Computed values

According to RPBE + harmonic transition-state theory on rescaled r2SCAN geometries and vibrations, H(i) migration in cubic NiSi2 (nickel disilicide) (space group Fm-3m) (no tunneling) (remark: not checked against measurements; most of the impurity would be trapped at vacancies, so a measured diffusivity would be lower; reaching this path from the most stable site may cost more) has a log10 of the diffusivity in m²/s (100 °C) of -7.7, a log10 of the diffusivity in m²/s (400 °C) of -7.6, a log10 of the diffusivity in m²/s (800 °C) of -7.5, an activation energy of diffusion (Arrhenius slope at 400 °C) of 0.02 eV and a log10 of the diffusion prefactor D0 in m²/s (400 °C) of -7.4.
According to r2SCAN+rVV10 + harmonic transition-state theory on rescaled r2SCAN geometries and vibrations, C(i) migration in orthorhombic MoN (molybdenum mononitride) (space group Pnma) (at rest C takes a site of N and pushes that atom out, in the slowest direction, along [100]) (remark: not checked against measurements; a lower path may have been missed; most of the impurity would be trapped at vacancies, so a measured diffusivity would be lower; reaching this path from the most stable site may cost more) has a log10 of the diffusivity in m²/s (100 °C) of -56.3, a log10 of the diffusivity in m²/s (400 °C) of -34.0, a log10 of the diffusivity in m²/s (800 °C) of -23.6, an activation energy of diffusion (Arrhenius slope at 400 °C) of 3.71 eV and a log10 of the diffusion prefactor D0 in m²/s (400 °C) of -6.2.